Computed values

| Compound | Symmetry | Case | measured | Functional | Remark | Result |
|---|---|---|---|---|---|---|
| RhTe | P21/c | (100) surface | - | r2SCAN+rVV10 | - | work function 4.54 eV |
| Bi4Cu3La3 | I-43d, No. 220 | - | - | r²SCAN | - | magnetic moment 0.00 μB/atom |
| (10-11) hcp zirconium surface | - | - | Zr (P63/mmc): work function 4.21 eV (polycrystal, thermionic) | r²SCAN | - | work function 3.80 eV |
| Cu2O | Pn-3m | face: (1 1 1), rich: O | - | r2SCAN+rVV10 | - | surface energy of the lowest termination of (111) at the O-rich limit 0.76 J/m²; work function of the lowest termination of (111) at the O-rich limit 5.24 eV |
| CsLi2NbS4 | Ama2 | - | - | HSE | - | calculated least direct gap 3.46 eV |
| MgIrB | P6222 | (10-11) surface | - | r²SCAN | - | work function 3.90 eV |
| MoO32Sn4Ti6W3 | P1, No. 1 | - | - | r2SCAN+rVV10 | - | bulk modulus 114 GPa |
| O8V7 | Cm, No. 8 | - | - | r2SCAN+U | - | volume 10.3 Å³/atom |
| In2SSe2 | I4_1/amd, No. 141 | - | - | r2SCAN+rVV10 | - | volume 26.7 Å³/atom |
| Ir6Ru4Sb11Te9 | P1, No. 1 | - | - | r2SCAN+rVV10 | - | magnetic moment 0.00 μB/atom |
| FNaSrTe | P4/nmm, No. 129 | - | - | r²SCAN | - | bulk modulus 39 GPa |
| Bi32Cu24EuLa22Th | I-4, No. 82 | - | - | r2SCAN+rVV10 | - | density 9.63 g/cm³; energy above competing phases 11 meV/atom; cohesive energy 4.30 eV/atom |
| stumpflite (PtSb) | - | (21-30) face | - | r²SCAN | - | surface energy 0.72 J/m2 |
| K3O4Ta | Pnma, No. 62 | - | - | r2SCAN+rVV10 | - | density 4.30 g/cm³; energy above competing phases 15 meV/atom; cohesive energy 5.29 eV/atom |
| F6TaTl | Pa-3, No. 205 | - | - | r²SCAN | - | formation energy -3.18 eV/atom |
| Lu6Zr13N20 | I4/m | - | - | r²SCAN | - | magnetic moment 0.00 μB/atom |
| SrBe4SnO7 | P63mc | - | - | r2SCAN+rVV10 | - | volume 9.1 Å³/atom |
| AlB10La2 | I-4m2, No. 119 | - | - | r²SCAN | - | density 4.50 g/cm³; energy above competing phases 54 meV/atom; cohesive energy 6.20 eV/atom; states at Fermi level 0.18 per eV per atom |
| NaNbSSe | P6_3mc, No. 186 | - | - | the study of doping limits (r2SCAN+rVV10, against HSE06's band edges) | - | p-type doping limit above the valence-band top -2.81 eV; n-type doping limit below the conduction-band bottom 0.59 eV |
| NaZnIn2(PO4)3 | C2/c | - | - | r²SCAN | - | bulk modulus 91 GPa |
| Cr15LaO64PaSr15 | P-4, No. 81 | - | - | HSE | - | calculated band gap 2.31 eV |
| HfN2Ti3 | Amm2, No. 38 | - | - | r²SCAN | - | density 7.42 g/cm³; energy above competing phases 30 meV/atom; cohesive energy 6.40 eV/atom; states at Fermi level 0.45 per eV per atom |
| BiIMn3O24Se7 | P1, No. 1 | - | - | HSE | the magnetic order is undecided | largest atomic moment 2.58 μB; magnetisation 0.06 T; lead of parallel spins over the best other order -1 meV per magnetic atom |
| Hf4ZnN2 | Cmcm | - | - | r²SCAN | - | elongation of the equilibrium shape 1.09; flatness of the equilibrium shape 1.01; share of the equilibrium shape on its main form of face 43 %; mean surface energy of the equilibrium shape 2.08 J/m²; formation energy of a 5 nm particle -0.986 eV per atom; sphericity of the equilibrium shape 0.92 |